{"formula": "the reaction HCOOH* → COOH* + H* on Ru(0001) precovered with 5.9 Cl per nm²", "case": "1.02 nm² cell", "xc": "harmonic transition-state theory on rev-vdW-DF2", "remark": "this method missed its lab check on clean surfaces' barriers", "log10 k_fwd (s⁻¹) at 200 °C": 4.9, "log10 k_fwd (s⁻¹) at 300 °C": 6.2, "log10 k_fwd (s⁻¹) at 400 °C": 7.1, "log10 of the backward rate constant in site⁻¹ s⁻¹ at 300 °C and unit coverages": 3.5}
{"formula": "the reaction Mo((CH3)3CN)2Cl2* → Mo((CH3)3CN)2Cl* + Cl* on Mo(110) precovered with 11.4 O per nm²", "case": "1.75 nm² cell", "xc": "harmonic transition-state theory on optB88-vdW//rev-vdW-DF2", "remark": "the same calculation in rev-vdW-DF2 missed its lab check on clean surfaces' barriers; the layer rearranges into a higher form than its reference, and a lower one may exist; it may split as it lands; the layer has a lower arrangement that the search missed; the barrier may be too high, as the path starts above the reactants' lowest state; may be too fast, as any rise to the separated fragments isn't counted", "log10 k_fwd (s⁻¹) at 200 °C": 6.6, "log10 k_fwd (s⁻¹) at 300 °C": 7.9, "log10 k_fwd (s⁻¹) at 400 °C": 8.9}
{"formula": "the reaction HCOOH* → HCOO* + H* on Rh(211) precovered with 1.7 (MeCp) per nm²", "case": "1.78 nm² cell", "xc": "harmonic transition-state theory on optB88-vdW//rev-vdW-DF2", "remark": "the same calculation in rev-vdW-DF2 missed its lab check on clean surfaces' barriers; the layer has a lower arrangement that the search missed", "log10 k_fwd (s⁻¹) at 200 °C": 11.9, "log10 k_fwd (s⁻¹) at 300 °C": 12.1, "log10 k_fwd (s⁻¹) at 400 °C": 12.3, "log10 of the backward rate constant in site⁻¹ s⁻¹ at 300 °C and unit coverages": 3.0}
{"formula": "reaction Ir(EtCp)(cod)* + H* → Ir(cod)* + EtCpH* on Ir(211) precovered with 5.5 H per nm²", "case": "1.82 nm² cell, EtCpH: 1-ethylcyclopentadiene, cod: 1,5-cyclooctadiene", "xc": "harmonic transition-state theory on optB88-vdW//rev-vdW-DF2", "remark": "the same calculation in rev-vdW-DF2 missed its lab check on clean surfaces' barriers; an adsorbate's ring lies on the surface, and has nearly left its metal; the barrier may be far too high, as the path may not begin at the reactant's lowest pose; the barrier may be too low, as DFT didn't follow the whole path; only an estimate, as no saddle converged; may be too fast, as any rise to the separated fragments isn't counted", "log10 of the forward rate constant in s⁻¹ at 200 °C, per site at unit coverages": -9.1, "log10 of the forward rate constant in s⁻¹ at 300 °C, per site at unit coverages": -4.7, "log10 of the forward rate constant in s⁻¹ at 400 °C, per site at unit coverages": -1.6}